When Sr<sub>2</sub>FeTaO<sub>6</sub> in P2<sub>1</sub>/c is calculated with HSE06 fit to orders, Monte Carlo (remark: classical, and 36 K with the quantum factor), the antiferromagnetic ordering temperature T_N by HSE06 total-energy mapping is 26 K.
When Cu<sub>2</sub>NiTeO<sub>6</sub> in Ibca is calculated with r2SCAN+U, the net spin moment is 0.00 μ_B/atom.
We ran r2SCAN+DMFT at 600 K with a fixed double counting on C15 ZrFe<sub>2</sub> in Fd-3m and found that its proportion of states on the magnetic ions at the poorer edge of the DMFT band gap, defined as 0 if the gap is absent or set by a broad band is 0.00 % and its average long-lived magnetic moment of the Fe atoms from DMFT is 0.83 μ_B.
When Zr2Nb2C3 in R-3m is calculated with DFT-r2SCAN, the formation energy is -0.82 eV atom⁻¹.